Calculated properties

HgGa2Po4(101) surface (I-42m) (16.5 Å thick) was studied in r²SCAN+SOC (remark: doubtful: it includes the strain energy of another functional's geometry), where its surface energy equals 0.3 J m⁻².

Within r²SCAN, CaCd2SbBr3 (P4/mmm) is found to have a 589 nm reflectivity of 22.36 %, a 589 nm refractive index of 2.583, an extinction coefficient k at 589 nm of 0.684, a 193 nm refractive index of 1.554 and an extinction coefficient k at 193 nm of 1.159.

Co_i^{×} in CoAl5 (I4/mcm) (Al-rich limit, 24-atom supercell) was studied in r²SCAN, where its defect formation energy equals 1.0 eV.

In experiments on In2O3 (Ia-3), the electron affinity is 4.3 eV. Within r²SCAN, rhombohedral In2O3(0001) surface (4.9 Å thick) is found to have a CBM depth below vacuum of 4.1 eV.

SrPdSb(100) surface (I4_1md) (9.0 Å thick) was studied in DFT-LDA (remark: doubtful: it includes the strain energy of another functional's geometry), where its surface energy equals 1.0 J m⁻².

Within MS1, Nb_Cr in CrO2F2 (P2_1/c) (1 in every 8 substituted) (remark: doubtful: it includes the strain energy of another functional's geometry) is found to have an energy of substitution of -2.5 eV.

Sc3Zr(110) surface (P4/mmm) (6.8 Å thick) was studied in GGA-PBEsol, where its surface energy equals 1.4 J m⁻².

Within AM05, In3Ga3PAs5 (Pm) is found to have a calculated ε(lowest unoccupied) − ε(highest occupied) of 0.058 eV.